[r2SCAN+rVV10//rev-vdW-DF2] surface reaction Al(CH3)2_ads → Al(CH3)_ads + CH3_ads on NiAl(100), Al termination (remark: this method puts whole depositions too far uphill): energy change of the surface reaction, each species adsorbed on its own = -0.79 eV
[HSE06 on r2SCAN geometries] amorphous Ga-Zn-O with Ga:Zn = 2:1, O atom (bonded to 3 Ga and 1 Zn; 3.02 Å from the defect) at an O vacancy (charge 0; the missing O was bonded to 3 Ga; nearest metals Ga at 1.5 Å, Ga at 1.9 Å, Ga at 2.2 Å, Ga at 3.1 Å and Zn at 3.4 Å) (remark: such values missed their lab check; a learned potential made the glass; includes a lasting rearrangement of the glass): C_Q(¹⁷O) = -2.16 MHz
[HSE06] α-Al2O3 (R-3c), Si on Al's site next to interstitial H, net spin 1 μB at charge +1 and 0 μB at charge 0, in a metastable form at charge +1 (remark: one charge is never the lowest (negative U); such values missed their lab check): FWHM at 0 K of the luminescence from hole capture by a centre of charge 0 = 0.85 eV
[HSE06 (relaxed in HSE06)] hydrogen interstitial defect in amorphous In-Mg-Zn oxide of metal composition In:Mg:Zn = 3:1:2, average over sites (remark: a learned potential made the glass; probably too shallow; leaves out levels buried in the valence band, so may be too shallow): filled Kohn-Sham level of H relative to the conduction band minimum, charge -1 = -1.78 eV